Computed values

| Crystal | Theory | Remark | Result |
|---|---|---|---|
| reaction Zr(C2H5)Cp2Cl* + H* → ZrCp2Cl* + C2H6* on Al-terminated D023-ZrAl3(110) | rev-vdW-DF2 | - | Zr-C distance in the transition state (breaking bond) 2.55 Å; C-H distance in the transition state (forming bond) 1.49 Å; magnitude of the transition state's imaginary frequency (rigid slab) 1054 cm-1; net Bader charge on the adsorbate in the transition state -0.58 e; zero-point correction to the forward barrier 0.02 eV |
| reaction Zr(MeCp)2* → Zr(MeCp)* + (MeCp)* on Si-terminated ZrSi2(021) (axes c < a < b) | rev-vdW-DF2 | DFT didn't follow the whole path | Zr-C distance in the transition state (breaking bond) 2.52 Å; magnitude of the transition state's imaginary frequency (rigid slab) 88 cm-1; net Bader charge on the adsorbate in the transition state 0.60 e; zero-point correction to the forward barrier -0.06 eV |